DFT results

* Ni₇GaAs₂ (space group I4/mmm), P_As defect, substituted fraction x = 1/10: hybrid DFT (HSE06) density of states within about 0.4 eV of the Fermi level 0.279 states/eV per atom
* RuCu₄Al₂ (space group I4mm): r²SCAN+SOC density of states within about 0.4 eV of the Fermi level 0.644 states/eV per atom
* Ti₅P₃ (space group P6₃/mcm), vanadium substituting for Ti (5-fold site), substituted fraction x = 1/20: DFT-PBEsol density of states within about 0.4 eV of the Fermi level 0.844 states/eV per atom
* Hf₃V₈Mo (space group Cm), v_Hf⁰ defect (next to 3 Hf, 1 Mo and 12 V), 36-atom host supercell: MS0 density of states within about 0.4 eV of the Fermi level 1.318 states/eV per atom
* ZrCuGa (space group Pnma), Li_Cu defect, substituted fraction x = 1/8: DFT (r2SCAN) density of states within about 0.4 eV of the Fermi level 0.630 states/eV per atom
* ZrTi2Fe3 (space group P4/mmm), Co substituting for Fe (next to 6 Fe, 4 Ti and 4 Zr), 1 in 12: hybrid DFT (HSE06) density of states within about 0.4 eV of the Fermi level 0.597 states/eV per atom, spin polarisation near the Fermi level -18.17 %, largest spin moment on one atom 2.964 μB
* YbCu₂ (space group P6₃/mmc), Au_Cu defect (site 2 of 2), 4.17% Au doping: DFT-PBEsol (remark: doubtful: the average over energy may be far from the value at the Fermi level itself, and can even change the other way) density of states within about 0.4 eV of the Fermi level 2.833 states/eV per atom
* Hf₃Ta₂NbC₆ (space group P1̄): HISS density of states within about 0.4 eV of the Fermi level 0.213 states/eV per atom